Calculations on SrRh2Ge4 in #6 with r2SCAN yield an atomic volume of 20.3 Å3/atom.
With r2SCAN+rVV10, we obtain for LiAl(CO3)2·10H2O in P-1 an atomic volume of 7.7 Å3/atom.
With r2SCAN, we obtain for K3BaNb4O12 in #229 an atomic volume of 13.0 Å3/atom.
With r2SCAN, we obtain for Ba2HfReN5 in #129 an atomic volume of 17.7 Å3/atom.
Calculations on GdZrO4 in P-1 with r2SCAN yield an atomic volume of 12.3 Å3/atom.
With r2SCAN+U, we obtain for CuMgMnGaO4 in I-4 an atomic volume of 12.2 Å3/atom.
With r2SCAN+rVV10, we obtain for ZnSnS in P-3m1 an atomic volume of 25.3 Å3/atom.
Calculations on Co3Sb4 in #12 with r2SCAN+rVV10 yield an atomic volume of 18.1 Å3/atom.